Simulation summary

| compound | space group | system | method | remark | result | experimental value |
|---|---|---|---|---|---|---|
| Ni₅Co₃B₄ | No. 38 | under 2 GPa pressure | GGA-PBE | - | net moment 0.15 μB/atom | - |
| ordered Ba₀.₅Sr₀.₅PtO₃ | No. 187 | - | r²SCAN | - | lattice constant a 5.564 Å; lattice constant c 5.513 Å; density 7.990 g/cm³; mean distance to the nearest neighbour 2.187 Å | - |
| NbTaO₅ | No. 6 | (001) in-plane biaxial strain of +1.2% | HSE | - | calculated band gap 2.80 eV | - |
| ordered Sn₀.₂Si₀.₈C | No. 119 | +1.12% [110]/[001] shear strain | GGA-PBE | doubtful | hole mass (harmonic mean over directions) 0.529 m_e | - |
| CoPtSi₄ | No. 166 | under 10 GPa pressure | revTPSS | - | density of states within about 0.2 eV of the Fermi level 0.181 states/eV per atom | - |
| KYPb2O6 | I-42m | - | MACE-MPA-0+D3(BJ) (machine-learned potential) | - | lowest optical phonon at the zone centre (negative if imaginary) -198.2 cm⁻¹ | - |
| B3 aluminum phosphide | - | - | MACE-MPA-0 (machine-learned potential) | - | energy of formation -0.63 eV/atom | formation enthalpy = -166.5 kJ/mol, or -0.8628 eV/atom (single crystal, 298 K) |
| Ru₃Mo₂ | No. 164 | - | SCAN | doubtful: it includes the strain energy of another functional's geometry | energy of formation 0.17 eV/atom | - |
| α-rhombohedral boron | - | +1.5% uniaxial deformation along [11̄00] | GW (G0W0 from PBE) | - | calculated smallest direct gap 2.552 eV | B (amorphous): smallest direct gap = 2.08 eV (298 K, onset of direct absorption, tentative assignment, 0.37 um film, optical absorption) |
| VF₂ (vanadium(II) fluoride) | No. 136 | (001) in-plane biaxial strain of +0.5% | PBE+U | without LO-TO splitting | top optical phonon 460 cm-1 | - |
| ordered CdSe₀.₄Te₀.₆ | No. 160 | - | r²SCAN | - | volume 32.7 Å³/atom | - |
| Co₂Fe | No. 187 | under biaxial strain of +2.4% in the (0001) plane, other dimensions fixed | GGA-PBEsol | - | mean distance to the nearest neighbour 2.456 Å; shortest distance from Co to its first shell of neighbours 2.434 Å | - |
| BiBaO₂Br | No. 107 | - | GGA-PBEsol | - | lattice constant a 4.058 Å; lattice constant c 13.45 Å; density 6.872 g/cm³; mean distance to the nearest neighbour 2.545 Å | - |
| NiPtFeMn | No. 47 | (010) in-plane biaxial strain of +0.8% | WC | - | calculated band gap 0.00 eV | - |
| CsRbSn2Br6 | P4/mmm | +1% biaxial strain in the (100) plane | HSE06@PBE | - | calculated smallest direct gap 1.017 eV | - |
| wurtzite cadmium sulfide | No. 186 | -2% uniaxial deformation along [112̄0] | PW91 | - | calculated band gap 1.13 eV | unstrained CdS (P63mc): band gap = 2.41 eV |
| NiSi2 | Fm-3m | - | GGA-PBEsol | - | density of states within about 0.2 eV of the Fermi level 0.298 states/eV per atom; mean Fermi velocity 6.612 10⁵ m/s | - |
| ordered In₀.₄Ga₀.₂Al₀.₄Sb | No. 8 | (001) in-plane biaxial strain of -1.5% | rSCAN | - | volume 31.0 Å³/atom | - |
| MgCa₃O₄ | No. 123 | - | r²SCAN | - | bulk modulus 122 GPa | - |
| ZnFeSSe | No. 8 | - | MACE-MPA-0 (machine-learned potential) | doubtful | bulk modulus 53 GPa | - |
| Pb₃S₂Se | No. 164 | - | GGA-PBE | - | bulk modulus 51 GPa | - |
| Hg₄PbS₅ | No. 44 | - | PET-OMat-S (machine-learned potential) | - | lowest optical phonon at the zone centre (negative if imaginary) 19.55 cm⁻¹ | - |
| Al₃Ga₂In₂As₇ | No. 119 | fixed In₂Ga₂Al₃P₇ cell | r²SCAN | - | calculated band gap 1.55 eV | - |
| NbZrSr₂O₆ | No. 87 | (100) in-plane biaxial strain of +1.2% | GGA-PBE | - | volume 14.0 Å³/atom | - |